Calculations on the reaction C6H5S* + H2O → PhSH + OH* at a full inhibitor layer of benzenethiol (bound by PhSH → C6H5S* + ½ H2; 2.0 per nm²) on clean W(110) surface (1.48 nm² cell, gas at 10 Pa) with transition-state theory on rev-vdW-DF2//r2SCAN+rVV10 (remark: r2SCAN+rVV10 missed its lab check on layers' densities and losses) yield an Arrhenius activation energy referenced to the adsorbed state at 250 °C of 0.83 eV, a log10 of the rate constant from the adsorbed state in s⁻¹ at 250 °C of 3.3, a common logarithm of the rate coefficient for the reverse process (per second) at 250 °C of 11.9, an Arrhenius activation energy for product desorption into the gas phase at 250 °C of 2.81 eV, a log10 k_des (k_des in s⁻¹) for the gaseous product at 250 °C of -7.2 and a base-10 logarithm of the reactive sticking coefficient, 250 °C of -28.8.
With transition-state theory on optB88-vdW//r2SCAN+rVV10, we obtain for the reaction Ru(tmm)(CO)3 → Ru(tmm)(CO)2* + CO* (Ru(tmm)(CO)3 = tricarbonyl(trimethylenemethane)ruthenium) at a full inhibitor layer of butyl(dimethylamino)dimethylsilane (bound by SiMe2(nBu)(NMe2) → SiC8H20N* + ½ H2; 1.9 per nm²) on clean Ru(0001) surface (1.57 nm² cell, gas at 10 Pa) (remark: not checked against measurements; from a constrained structure, not a true saddle; the inhibitors move aside, over an unknown barrier; the rate leaves out the wait in a deeper state, so may be far too fast; the top may be a constrained point on the way into the layer; with estimated vibrations) an Arrhenius activation energy referenced to the adsorbed state at 250 °C of 0.31 eV, a log10 of the rate constant from the adsorbed state in s⁻¹ at 250 °C of 9.1, a common logarithm of the rate coefficient for the reverse process (per second) at 250 °C of -13.6 and a base-10 logarithm of the reactive sticking coefficient, 250 °C of -3.4.
With transition-state theory on rev-vdW-DF2//r2SCAN+rVV10, we obtain for the reaction MoH(C5H5)2* + H2 → MoH2(C5H5)2* + H* (with that H on an atom that held the fragment, and then MoC10H12 leaves to the gas) on β-Si3N4(0001) with 6.0 OH and 6.0 NH per nm², carrying the product of O-H* + MoCp2H2 → O-MoH(C5H5)2* + H2 (1.50 nm² cell, gas at 10 Pa) (remark: not checked against measurements; the slab has a lower form) an Arrhenius activation energy referenced to the adsorbed state at 250 °C of 1.30 eV, a log10 of the rate constant from the adsorbed state in s⁻¹ at 250 °C of -2.1, a common logarithm of the rate coefficient for the reverse process (per second) at 250 °C of -0.5, an Arrhenius activation energy for product desorption into the gas phase at 250 °C of 0.71 eV, a log10 k_des (k_des in s⁻¹) for the gaseous product at 250 °C of 11.5 and a base-10 logarithm of the reactive sticking coefficient, 250 °C of -14.7.
With transition-state theory on HSE06-D3(BJ)//r2SCAN+rVV10, we obtain for the reaction Hf(NMe2)4 → Hf(NMe2)3* + NMe2* (Hf(NMe2)4 = tetrakis(dimethylamido)hafnium) on amorphous HfO2 surface with 6.7 F atoms per nm² (1.19 nm² cell, gas at 10 Pa) (remark: r2SCAN+rVV10 missed its lab check on sticking probabilities; a lower path may exist; one patch of a glass that a learned potential made; the saddle may be that of another motion; the slab has a lower form) an Arrhenius activation energy referenced to the adsorbed state at 250 °C of 1.28 eV, a log10 of the rate constant from the adsorbed state in s⁻¹ at 250 °C of 3.1, a common logarithm of the rate coefficient for the reverse process (per second) at 250 °C of -0.5 and a log10 of the gross forward rate per site in s⁻¹ at 250 °C, not corrected for the reverse reaction of 3.0.